DFT results

Crystal & Space group & System & Functional & Remark & Result \\
\hline
CO$_{4}$Si & P2$_{1}$, No. 4 & aluminum replacing carbon, 1 in 4 & r2SCAN & doubtful: two programs disagree under PBEsol & ΔE$_{sub}$ -4.89 eV \\
ordered Hg$_{0.5}$Zn$_{0.5}$Te & Pna2$_{1}$, No. 33 & (100) surface plane, 7.7 Å film & HSEsol & - & CBM depth below vacuum 3.81 eV \\
Bi2Fe4O9 & Pbam & S substituting for O (site 3 of 4), 1 in 18 & PBEsol & not the ground state; doubtful: the moment doesn't fit the electron count, so bands are partly filled on this k-mesh & density of states N(E) averaged over approximately E$_{F}$ ± 0.4 eV 0.594 states/eV per atom; spin polarisation in the vicinity of the Fermi level -45.27 %; net spin magnetization integrated over the cell 29.03 μ_B; largest atomic spin magnetic moment 3.611 μ_B \\
SbS & P-3m1 & Si substituting for Sb (site 2 of 3), 1 in 24 & MACE-MPA-0+D3(BJ) (machine-learned potential) & - & ΔE$_{sub}$ 0.14 eV \\
TaNb2MoAs4 & P1 & - & HSE06 & - & density of states N(E) averaged over approximately E$_{F}$ ± 0.4 eV 0.330 states/eV per atom; enthalpy of mixing ΔH$_{mix}$ from the Pc end members NbMoAs$_{2}$ and TaNbAs$_{2}$ 3.331 meV per atom \\
Ag$_{2}$Ca$_{3}$Zn & Cmmm, No. 65 & (100) surface plane, 12.8 Å film & PBEsol & - & density of states N(E) averaged over approximately E$_{F}$ ± 0.2 eV 0.831 states/eV per atom \\
AlNTi$_{2}$ & P6$_{3}$/mmc, No. 194 & - & HSE06 & - & density of states N(E) averaged over approximately E$_{F}$ ± 0.2 eV 0.354 states/eV per atom \\
F$_{2}$O$_{3}$Sr$_{4}$ & C2/m, No. 12 & (010) surface plane, 5.4 Å film & HSEsol & - & VBM depth below vacuum 3.94 eV \\
rock-salt erbium monosulfide & - & - & HSE06 & not the ground state & calculated energy gap 0.00 eV \\
CuZn$_{15}$ & P$\bar{6}$m2, No. 187 & neutral oxygen at an interstitial site, 48-atom cell, Zn-rich & PBEsol & - & formation energy E$_{f}$ -1.39 eV \\
Fe5CoPdPt3 & Pmm2 & - & PET-OMat-S (machine-learned potential) & - & atomic volume 13.5 Å^3/atom \\
Al2PAs & P-4m2 & neutral As vacancy, 32-atom cell & PBEsol & - & net spin magnetization integrated over the cell 0.926 μ_B; largest atomic spin magnetic moment 0.041 μ_B \\
As$_{2}$Au$_{3}$CsRb$_{2}$ & R$\bar{3}$m, No. 166 & neutral cesium-on-rubidium antisite defect, 32-atom cell, from the pure elements & PBEsol & - & formation energy E$_{f}$ -0.02 eV \\
OsHBr2Cl4 & C2/m & - & rev-vdW-DF2 & - & formation enthalpy -0.45 eV atom⁻¹ \\
CaCo$_{2}$NSi$_{2}$ & I4/mmm, No. 139 & - & HSE06 & - & density of states N(E) averaged over approximately E$_{F}$ ± 0.2 eV 0.455 states/eV per atom \\
AgCuS$_{4}$SnZn & I$\bar{4}$, No. 82 & - & vdW-DF-cx & - & atomic volume 21.5 Å^3/atom \\
Pt$_{5}$Rh$_{6}$Ta & Cmmm, No. 65 & gold replacing platinum (site 2 of 3), 1 in 15 & HSE06 & doubtful: it includes the strain energy of another functional's geometry & ΔE$_{sub}$ 1.10 eV \\
BeP$_{2}$Si & I$\bar{4}$2d, No. 122 & - & r²SCAN+D4 & - & formation enthalpy -0.47 eV atom⁻¹ \\
AlIrRhZn & P$\bar{4}$3m, No. 215 & - & r2SCAN & - & atomic volume 13.3 Å^3/atom \\
BeNa$_{2}$S$_{2}$ & C2/c, No. 15 & nitrogen replacing sulfur, 1 in 12 & EV93 & - & calculated gap between the highest occupied and lowest unoccupied levels 1.171 eV \\
Co$_{5}$FeZn$_{2}$ & I4/mmm, No. 139 & (100) surface plane, 9.8 Å film & r2SCAN & - & density of states N(E) averaged over approximately E$_{F}$ ± 0.2 eV 0.698 states/eV per atom; spin polarisation in the vicinity of the Fermi level -51.91 %; largest atomic spin magnetic moment 3.023 μ_B \\
Nb2V2C3 & R3m & - & optB86b-vdW & - & density of states N(E) averaged over approximately E$_{F}$ ± 0.4 eV 0.607 states/eV per atom \\
AgRh$_{2}$Sc$_{3}$ & P4/mmm, No. 123 & (110) surface plane, 6.8 Å film & HSE06 & - & calculated energy gap 0.00 eV \\
C$_{2}$N$_{5}$Nb$_{6}$W & P1, No. 1 & neutral vacancy on the niobium sublattice (site 5 of 6), 28-atom cell, from the pure elements & TM & doubtful: it includes the strain energy of another functional's geometry & formation energy E$_{f}$ 5.42 eV \\
Pt$_{3}$Ti & I4/mmm, No. 139 & - & r2SCAN & - & density of states N(E) averaged over approximately E$_{F}$ ± 0.2 eV 0.536 states/eV per atom; mean Fermi speed 3.789 10⁵ m/s \\
hexagonal ZrO & P-62m & (10-10) surface, 12.1 Å film & v2-sregTM & - & work function 3.72 eV \\
antimony(III) sulfide (Sb$_{2}$S$_{3}$) & P$\bar{1}$, No. 2 & 2D sheet, 2 layers & LDA & - & electron effective mass 0.68 m₀ \\
AuCa$_{2}$NNi & P4/mmm, No. 123 & neutral vacancy on the calcium sublattice, 30-atom cell, from the pure elements & PBEsol & - & formation energy E$_{f}$ 3.05 eV \\
gallium(III) arsenide (GaAs) & - & vanadium replacing gallium, 1 in 16 & HSE06 & doubtful: it includes the strain energy of another functional's geometry & ΔE$_{sub}$ 0.30 eV \\
Cl$_{5}$InLa$_{4}$ & P$\bar{1}$, No. 2 & - & LDA & - & density of states N(E) averaged over approximately E$_{F}$ ± 0.4 eV 0.480 states/eV per atom \\
Ga$_{2}$O$_{7}$V$_{2}$ & C2/m, No. 12 & (010) surface plane, 4.3 Å film & HSE06 & - & VBM depth below vacuum 5.84 eV \\
Sc8SiAs3Te4 & R-3m & neutral As vacancy, 32-atom cell & PBEsol & - & density of states N(E) averaged over approximately E$_{F}$ ± 0.4 eV 0.447 states/eV per atom \\